Computed values

The (100) surface of LaAu2GaSi in P4/nmm (10.8 Å film) was studied in GGA-PBEsol, where its E_surf equals 1.3 J m⁻². Within r²SCAN, the (11-20) surface of BaLaNi2As2 in P-3m1 (4.1 Å film) is found to have an E_surf of 1.0 J m⁻². Within r2SCAN+SOC, SrLaAg2Ge2 (11-20) in P-3m1 (film thickness 9.1 Å) (remark: doubtful: it includes the strain energy of another functional's geometry) is found to have an E_surf of 1.1 J m⁻². Within r²SCAN, BaCa2Br6 (11-20) in P-31m (film thickness 14.7 Å) is found to have an E_surf of 0.3 J m⁻². Within r²SCAN, GaAl2P3 (10-10) in P31m (film thickness 17.3 Å) is found to have an E_surf of 0.9 J m⁻². Rb2TiCl4Br2 (101) in I4/mmm (film thickness 11.7 Å) was studied in DFT-LDA (remark: doubtful: it includes the strain energy of another functional's geometry), where its E_surf equals 0.1 J m⁻². CrMn2Al (110) in P4/mmm (film thickness 8.0 Å) was studied in PET-OMat-S (machine-learned potential), where its E_surf equals 2.2 J m⁻². BaPd2Ga (010) in Pmmn (film thickness 13.9 Å) was studied in r2SCAN+SOC, where its E_surf equals 1.0 J m⁻². Experimentally, CaCO3 (R-3c) has a surface energy of 0.23 J/m² (experimental). Within HSE, calcium carbonate (001) in P-1 (film thickness 18.7 Å) is found to have an E_surf of 0.4 J m⁻². ScZr2Rh4Zn (11-20) in R-3m (film thickness 4.5 Å) was studied in r²SCAN, where its E_surf equals 1.7 J m⁻². Within PET-OMat-S (machine-learned potential), SrAg2GaSi (100) in I4mm (film thickness 4.4 Å) is found to have an E_surf of 0.7 J m⁻². Within GGA-PBEsol, the (111) surface of Sc6Si2C in Fm-3m (10.0 Å film) is found to have an E_surf of 1.3 J m⁻². Ti6GaC (11-20) in R-3 (film thickness 11.6 Å) was studied in r²SCAN, where its E_surf equals 2.2 J m⁻². In5N3P2 (11-20) in R3m (film thickness 7.5 Å) was studied in HSE (remark: doubtful: it includes the strain energy of another functional's geometry), where its E_surf equals 0.6 J m⁻². Within r²SCAN, MgTiIrGa (110) in F-43m (film thickness 19.7 Å) is found to have an E_surf of 1.8 J m⁻². The (110) surface of AuSn4 in I41/a (6.6 Å film) was studied in BEEF-vdW (remark: doubtful: it includes the strain energy of another functional's geometry), where its E_surf equals 0.4 J m⁻². LaCuIrGe2 (100) in I-4m2 (film thickness 4.2 Å) was studied in SevenNet-0 (machine-learned potential), where its E_surf equals 0.8 J m⁻². Ag2GeTe3 (010) in Cmc2_1 (film thickness 7.6 Å) was studied in PBEsol+D3(BJ) (remark: doubtful: it includes the strain energy of another functional's geometry), where its E_surf equals 0.4 J m⁻². The (100) surface of AgPbSeF in P4/nmm (12.3 Å film) was studied in MS1 (remark: doubtful: it includes the strain energy of another functional's geometry), where its E_surf equals 0.3 J m⁻². GeSi6C (11-20) in R3m (film thickness 5.5 Å) was studied in GGA-PBEsol, where its E_surf equals 1.1 J m⁻². MgBeCd2Te4 (010) in Cm (film thickness 4.4 Å) was studied in MS1 (remark: doubtful: it includes the strain energy of another functional's geometry), where its E_surf equals 0.2 J m⁻². The (100) surface of K3F2Br in Immm (8.5 Å film) was studied in r2SCAN+SOC (remark: doubtful: it includes the strain energy of another functional's geometry), where its E_surf equals 0.3 J m⁻². Rb2OsCl4Br2 (100) in I4/mmm (film thickness 10.7 Å) was studied in SevenNet-l3i5 (machine-learned potential), where its E_surf equals 0.1 J m⁻². Within r²SCAN, ZrTiNi2Ge2 (11-20) in R3m (film thickness 8.1 Å) is found to have an E_surf of 2.3 J m⁻².